Calculated properties

a (10-11)-oriented ZrSc₆Sr₇O₁₈ surface (R-3, #148) was studied in DFT-r2SCAN, where its surface energy equals 1.1 J/m2. Fe₂(SO₄)₂(OH)₂·7H₂O (P1, #1) was studied in derived from the RPA on the spins' coupling (on r2SCAN+U's orbitals), where its lead of the best antiparallel order over parallel spins by the RPA equals 41 meV per magnetic atom. MnIr2O5 (C2/m) was studied in r2SCAN+U, where its formation energy equals -1.2 eV/atom. Co₁₃O₁₆ (R-3m, #166) was studied in r2SCAN+U, where its volume equals 10 Å³/atom.